r2SCAN on HSE06 geometries predicts that a substitutional Nb impurity at the Zr site paired with a substitutional Sr impurity at the Zr site in monoclinic ZrO2 (P2_1/c) (charge -2, spin 1/2, about C1 symmetry, nucleus: Nb with 7 O at 1.94 to 2.29 Å, part of the defect and with the most spin) (remark: transition-metal guests' couplings missed their lab check; much of the isotropic part may be the PAW potential's error; the PAW potential put a test molecule's isotropic part far off; the orbital term is left out, and may be large; in a test radical the isotropic part was over 25% off the all-electron value) has an isotropic ⁹³Nb hyperfine coupling a of -270 MHz.